Calculated properties

Na4H3F [P4/mmm], (110) slab, 9.6 Å thick | HSE06@PBE | calculated minimum direct energy gap: 4.357 eV
TlSe-type TlInSe2, (101) slab, 7.8 Å thick | LDA (remark: doubtful: it includes the strain energy of another functional's geometry) | surface energy per unit area: 0.62 J/m²